Calculated properties

Compound & Symmetry & Functional & Spin polarisation of the current, negative for the minority spin [%] & Lowest plasma frequency of any direction [eV] & Highest plasma frequency of any direction [eV] & Resistivity times mean free path [10⁻¹⁶ Ω m²] & Resistivity times mean free path, along the best axis [10⁻¹⁶ Ω m²] & Resistivity times mean free path, along the worst axis [10⁻¹⁶ Ω m²] \\
\hline
Pt$_{2}$In$_{3}$ & P-3m1, No. 164 & r2SCAN & 0.00 & 4.17 & 5.89 & 18.6 & 15.8 & 29.1 \\
CoGa$_{4}$Al & I4/mcm, No. 140 & r2SCAN & 0.00 & 2.79 & 3.22 & 22.3 & 18.6 & 24.8 \\
TaAu$_{3}$ & Pm-3m, No. 221 & r2SCAN & 0.00 & 2.46 & 2.46 & 19.2 & 19.2 & 19.2 \\
W$_{3}$Al$_{2}$Si$_{4}$ & C2, No. 5 & r2SCAN & 0.00 & 2.08 & 3.68 & 24.2 & 16.3 & 33.2 \\
famatinite-type Cu$_{3}$SbSe$_{4}$ & - & r2SCAN & 0.00 & 1.48 & 1.90 & 54.8 & 48.6 & 73.4 \\
Pb$_{3}$As$_{2}$ & R-3m, No. 166 & r2SCAN & 0.00 & 2.47 & 2.51 & 56.1 & 52.3 & 58.2 \\
Hf$_{3}$C$_{2}$O & C2/m, No. 12 & r2SCAN & 0.00 & 3.87 & 5.60 & 16.1 & 11.8 & 20.7 \\
Ti$_{4}$AlC$_{3}$ & P6$_{3}$/mmc, No. 194 & r2SCAN & 0.00 & 1.74 & 3.49 & 23.8 & 18.0 & 65.8 \\
Hf$_{4}$NbN$_{4}$ & I4/m, No. 87 & r2SCAN & 0.00 & 2.77 & 4.24 & 17.6 & 14.2 & 33.6 \\
KBaTa$_{2}$O$_{6}$ & P4/mmm, No. 123 & r2SCAN & 0.00 & 3.70 & 3.85 & 21.5 & 21.2 & 22.1 \\
CaAg$_{2}$In & Fm-3m, No. 225 & r2SCAN & 0.00 & 6.42 & 6.42 & 11.6 & 11.6 & 11.6 \\
cubic Nb$_{3}$Sn & - & r2SCAN & -27 & 3.62 & 3.62 & 10.8 & 10.8 & 10.8 \\